Simulation summary

Crystal, Space group, System, Theory, Result
Mg2Al4Si5O18, "Cccm, No. 66", "(111)-oriented surface, outermost layer a half-occupied layer of O, subsurface O", DFT (r2SCAN), change in distance of the outermost O atoms from the slab midplane on relaxation -0.06 Å
Ni3(O2)4, R-3, "(01-12) surface, ending in half a plane of NiO2 over O", DFT (r2SCAN), change in distance of the outermost O atoms from the slab midplane on relaxation -0.07 Å; change in distance of the outermost Ni atoms from the slab midplane on relaxation -0.73 Å
Y5Ni2Bi, "I4/mcm, No. 140", "(001)-oriented surface, outermost layer a half-occupied layer of Bi, subsurface 2 Y", DFT (r2SCAN), change in distance of the outermost Bi atoms from the slab midplane on relaxation -0.10 Å
ScPtGe, Pnma, "(100) surface, ending in half a plane of Sc over PtGe", DFT (r2SCAN), change in distance of the outermost Sc atoms from the slab midplane on relaxation -0.42 Å
Nb2Pd3S8, "Pbam, No. 55", "(010)-oriented surface, outermost layer S, subsurface Pd and S", DFT (r2SCAN), change in distance of the outermost S atoms from the slab midplane on relaxation -0.01 Å
Nb5Ga3, "I4/mcm, No. 140", "(110)-oriented surface, outermost layer a half-occupied layer of Ga, subsurface 2 Nb", DFT (r2SCAN), change in distance of the outermost Ga atoms from the slab midplane on relaxation -0.05 Å
SrLaO, "C2/m, No. 12", "(100)-oriented surface, outermost layer Sr, subsurface Sr and 2 La", r2SCAN+rVV10, change in distance of the outermost Sr atoms from the slab midplane on relaxation -0.03 Å
Y4Si3, "I-43d, No. 220", "(100)-oriented surface, outermost layer a half-occupied layer of Si, subsurface 2 Y", DFT (r2SCAN), change in distance of the outermost Si atoms from the slab midplane on relaxation -0.19 Å
Tb7FeI12, "R-3, No. 148", "(10-10)-oriented surface, outermost layer I, subsurface I, I, Tb, I, Tb, I, I, Tb and TbFe", r2SCAN+rVV10, change in distance of the outermost I atoms from the slab midplane on relaxation -0.06 Å
Ruddlesden-Popper Ca2MnO4, "I41/acd, No. 142", "(001)-oriented surface, outermost layer O, subsurface Ca", r2SCAN+U, change in distance of the outermost O atoms from the slab midplane on relaxation 0.01 Å
Cr2N, "P-31m, No. 162", "(10-10)-oriented surface, outermost layer a half-occupied layer of Cr2N, subsurface Cr2N and Cr2N", DFT (r2SCAN), change in distance of the outermost Cr atoms from the slab midplane on relaxation -0.10 Å; change in distance of the outermost N atoms from the slab midplane on relaxation 0.12 Å
Ca2MgRuO6, P21/c, "(10-1) surface, ending in O over O", DFT (r2SCAN), change in distance of the outermost O atoms from the slab midplane on relaxation -0.08 Å
NZP-type CaZr4(PO4)6, -, "(0001)-oriented surface, outermost layer Zr, subsurface 3 O", DFT (r2SCAN), change in distance of the outermost Zr atoms from the slab midplane on relaxation -0.67 Å
V3Se4, "C2/m, No. 12", "(20-1)-oriented surface, outermost layer Se, subsurface VSe", DFT (r2SCAN), change in distance of the outermost Se atoms from the slab midplane on relaxation 0.04 Å
rhombohedral Bi, R-3m, "(0001) surface, ending in Bi over Bi", r2SCAN+rVV10, change in distance of the outermost Bi atoms from the slab midplane on relaxation 0.07 Å
Sr3CaMnO6, R-3c, "(01-12) surface, ending in half a plane of SrCa over O", r2SCAN+U, change in distance of the outermost Sr atoms from the slab midplane on relaxation -0.22 Å; change in distance of the outermost Ca atoms from the slab midplane on relaxation -0.03 Å
Ti6CN2, "P42/mnm, No. 136", "(001)-oriented surface, outermost layer Ti2N, subsurface Ti2C", DFT (r2SCAN), change in distance of the outermost N atoms from the slab midplane on relaxation -0.10 Å; change in distance of the outermost Ti atoms from the slab midplane on relaxation -0.12 Å
YAu2, "I4/mmm, No. 139", "(110)-oriented surface, outermost layer YAu2, subsurface YAu2", DFT (r2SCAN), change in distance of the outermost Y atoms from the slab midplane on relaxation 0.04 Å; change in distance of the outermost Au atoms from the slab midplane on relaxation -0.06 Å
Fe3Ir8, "C2/m, No. 12", "(113)-oriented surface, outermost layer Fe3Ir8, subsurface Fe3Ir8", DFT (r2SCAN), change in distance of the outermost Fe atoms from the slab midplane on relaxation 0.00 Å; change in distance of the outermost Ir atoms from the slab midplane on relaxation -0.06 Å
Cu2BeSiTe4, I-42m, "(101) surface, ending in half a plane of Be over Te", r2SCAN+rVV10, change in distance of the outermost Be atoms from the slab midplane on relaxation -2.26 Å
La2ScCrS6, "P21/c, No. 14", "(001)-oriented surface, outermost layer a half-occupied layer of La2S2, subsurface 2 S, ScCr, 2 S and La2S2", DFT (r2SCAN), change in distance of the outermost La atoms from the slab midplane on relaxation -0.43 Å; change in distance of the outermost S atoms from the slab midplane on relaxation 0.09 Å
Hg4TeSe3, Pmn21, "(010) surface, ending in HgTe over HgSe", r2SCAN+rVV10, change in distance of the outermost Te atoms from the slab midplane on relaxation 0.34 Å; change in distance of the outermost Hg atoms from the slab midplane on relaxation -0.73 Å
Fe3AlSi2, "P4/mmm, No. 123", "(100)-oriented surface, outermost layer a half-occupied layer of AlSi2, subsurface 3 Fe", DFT (r2SCAN), change in distance of the outermost Al atoms from the slab midplane on relaxation -0.13 Å; change in distance of the outermost Si atoms from the slab midplane on relaxation -0.26 Å
L21 Pd2MnSn, -, "(110)-oriented surface, outermost layer Pd2MnSn, subsurface Pd2MnSn", DFT (r2SCAN), change in distance of the outermost Pd atoms from the slab midplane on relaxation -0.14 Å; change in distance of the outermost Mn atoms from the slab midplane on relaxation -0.01 Å; change in distance of the outermost Sn atoms from the slab midplane on relaxation 0.14 Å
chalcopyrite MgSnAs2, -, "(001)-oriented surface, outermost layer a half-occupied layer of As, subsurface MgSn", r2SCAN+rVV10, change in distance of the outermost As atoms from the slab midplane on relaxation 0.11 Å
dittmarite-type KNiPO4·H2O, -, "(010)-oriented surface, outermost layer K, subsurface O", r2SCAN+U, change in distance of the outermost K atoms from the slab midplane on relaxation -0.31 Å
YPdGa2, "Cmcm, No. 63", "(010)-oriented surface, outermost layer Y, subsurface 2 Ga", DFT (r2SCAN), change in distance of the outermost Y atoms from the slab midplane on relaxation -0.10 Å
kyawthuite (BiSbO4), C2/c, "(100) surface, ending in half a plane of Bi over O", DFT (r2SCAN), change in distance of the outermost Bi atoms from the slab midplane on relaxation -0.64 Å
distorted antiperovskite Ca3AsN, -, "(100)-oriented surface, outermost layer Ca, subsurface CaAsN", DFT (r2SCAN), change in distance of the outermost Ca atoms from the slab midplane on relaxation -0.32 Å
Na4FeO4, "P-1, No. 2", "(001)-oriented surface, outermost layer Na, subsurface O", r2SCAN+U, change in distance of the outermost Na atoms from the slab midplane on relaxation -0.24 Å
C7H7NO5U, "P-1, No. 2", "(01-1)-oriented surface, outermost layer H (out of CH), subsurface H, C, a half-occupied layer of C, H, C, O, C (out of CH) and HN", r2SCAN+rVV10, change in distance of the outermost H atoms from the slab midplane on relaxation 0.14 Å
BiMnO3, C2/c, "(001) surface, ending in half a plane of Mn over O", DFT (r2SCAN), change in distance of the outermost Mn atoms from the slab midplane on relaxation -0.30 Å